AgCuNa₄Cs₂O₄ (Cmmm); PBEsol+U (remark: doubtful: it includes the strain energy of another functional's geometry); formation energy referenced to the I4/mmm phases of CsNa₂CuO₂ and CsNa₂AgO₂ 3.567 meV per atom